DFT results

[r2SCAN] ErZn5 intermetallic (P63/mmc): energy of formation = -0.32 eV per atom
[r2SCAN] La5Ga2Sn2 intermetallic (Cmce): energy of formation = -0.74 eV per atom
[r2SCAN] YRh4Al8 intermetallic (I4/mmm): energy of formation = -0.86 eV per atom
[r2SCAN] calcium zinc silicide (Ca6ZnSi2) (Immm): energy of formation = -0.34 eV per atom
[r2SCAN+rVV10] Y4CAs (C2/c): energy of formation = -0.73 eV per atom
[r2SCAN] MgCu2Zn10 intermetallic (Fmmm): energy of formation = -0.06 eV per atom
[r2SCAN+rVV10] EuBi2 (Cmcm): energy of formation = -0.76 eV per atom
[r2SCAN] Ba6SrIn2 intermetallic (C2/m): energy of formation = -0.26 eV per atom
[r2SCAN] BaSrMgGa intermetallic (F-43m): energy of formation = -0.19 eV per atom
[r2SCAN] ordered Cs1.5Na0.5Re3C3N3S4 (Pmna): energy of formation = -0.55 eV per atom
[r2SCAN] Rb3Li2GaMo4O16 (I-42d): energy of formation = -2.24 eV per atom
[r2SCAN+U+rVV10] cesium calcium manganese iodide (Cs2CaMnI6) (P-3m1): energy of formation = -1.54 eV per atom
[r2SCAN+rVV10] KLaS4 (P4/nbm): energy of formation = -1.49 eV per atom
[r2SCAN] potassium sodium americium fluoride (KNaAmF6) (P-1): energy of formation = -3.37 eV per atom
[r2SCAN] Sr3Ga3Al2 intermetallic (Cmcm): energy of formation = -0.46 eV per atom
[r2SCAN+rVV10] rubidium silver gold chloride (RbAgAuCl6) (P1): energy of formation = -0.90 eV per atom
[r2SCAN] yttrium platinum sulfide (Y7PtS5) (Cmcm): energy of formation = -1.98 eV per atom
[r2SCAN+U] thallium strontium vanadium fluoride (Tl2SrV3F12) (C2/m): energy of formation = -3.09 eV per atom
[r2SCAN+rVV10] Pr2(C2O4)3·6H2O (P-1): energy of formation = -1.53 eV per atom
[r2SCAN+U] NiSbO2 (R-3m): energy of formation = -0.98 eV per atom
[r2SCAN] Sc4Zr9Zn11 intermetallic (Cmmm): energy of formation = -0.24 eV per atom
[r2SCAN+rVV10] C5H11IN2OS (P-1): energy of formation = -0.28 eV per atom
[r2SCAN] Ga12Al6Sn intermetallic (R-3m): energy of formation = 0.09 eV per atom
[r2SCAN+rVV10] Y4SnSbTe2 (P2/m): energy of formation = -1.43 eV per atom
[r2SCAN] yttrium cobalt boride (YCoB2) (Pnma): energy of formation = -0.49 eV per atom
[r2SCAN+rVV10] yttrium bismuth selenide (Y3Bi2Se) (Immm): energy of formation = -1.42 eV per atom
[r2SCAN] Ti4Zn3Sn intermetallic (Pmma): energy of formation = -0.28 eV per atom
[r2SCAN] PdCd (P4/mmm): energy of formation = -0.46 eV per atom
[r2SCAN+U] manganese tantalum niobium oxide (MnTaNbO6) (P21212): energy of formation = -2.93 eV per atom
[r2SCAN] AgGa2Sn2 (P4/mbm): energy of formation = 0.19 eV per atom
[r2SCAN] dysprosium aluminum germanide (DyAlGe) (Cmcm): energy of formation = -0.73 eV per atom
[r2SCAN] rubidium plutonium niobium oxide (Rb3PuNb2O8) (P-3m1): energy of formation = -2.75 eV per atom